DFT results

Calculations on LaTl2Br5 in Cmcm with r2SCAN+rVV10 yield a magnetization M of 0.0 μB/atom.
With hybrid DFT (HSE06), we obtain for NaLiTiO3 in C2 an atomic volume of 10 Å³ per atom.